TiV2O4 (space group Cmmm), (201)-oriented surface, on: anion | r2SCAN+U | H adsorption energy at an anion site 0.68 eV
Co2(AsO4)(OH) (space group Pnnm), (101) surface | r2SCAN+U | H adsorption energy at an anion site 0.67 eV
dolomite-type BaTi(BO3)2, (10-14)-oriented surface | r²SCAN | H adsorption energy at an anion site 0.47 eV
inverse trirutile Cr2WO6 (space group P4_2/mnm), (110)-oriented surface, on: anion | r²SCAN | H adsorption energy at an anion site -0.43 eV
fresnoite-type Rb2V3O8, (100)-oriented surface | r2SCAN+U | H adsorption energy at an anion site -0.39 eV
SrV2O5 (space group Pmmn), (101) surface | r2SCAN+U | H adsorption energy at an anion site -0.30 eV
HfV2O6 (space group Pbcn), (110)-oriented surface, on: anion | r2SCAN+U | H adsorption energy at an anion site -0.94 eV
Ba3Ti3O8 (space group P-1), (100)-oriented surface | r2SCAN+U | H adsorption energy at an anion site 0.25 eV
alpha-CoV2O6 (space group C2/m), (201) surface | r2SCAN+U | H adsorption energy at an anion site -0.91 eV
Y3WO7 (space group Cmcm), (011) surface | r2SCAN+U | H adsorption energy at an anion site -0.18 eV
Ba3V4O13 (space group C2/c), (100)-oriented surface | r2SCAN+U | H adsorption energy at an anion site -0.25 eV
Ni2V4O9 (space group P-1), (10-2)-oriented surface, on: anion | r2SCAN+U | H adsorption energy at an anion site -0.75 eV